L12 Fe3Pd | WC | average DOS within approximately ±0.2 eV of the Fermi level 1.148 states/eV per atom | Fermi-surface average of vF 3.057 10⁵ m/s | spin polarization ratio near the Fermi energy -71.53 % | largest single-site spin moment (m_max) 2.752 Bohr magnetons
anti-NiAs-type niobium(III) nitride, -3% biaxial strain in the (10-10) plane, other dimensions held | SCAN | average DOS within approximately ±0.2 eV of the Fermi level 0.166 states/eV per atom | Fermi-surface average of vF 5.380 10⁵ m/s | energy difference ΔE with respect to the unstrained lattice 51.39 meV per atom | average in-plane stress (tensile positive) -28.11 GPa
Hg2O [Pn-3m], at 2 GPa | WC (remark: doubtful) | average DOS within approximately ±0.2 eV of the Fermi level 0.362 states/eV per atom
Zr2CSn MAX phase [P63/mmc] | PW91 | average DOS within approximately ±0.2 eV of the Fermi level 0.396 states/eV per atom